| Compound | Symmetry | Functional | net magnetic moment μ [μB/atom] |
|---|---|---|---|
| orthorhombic Ra3SnO | #74 | HSE06 | 0.00 |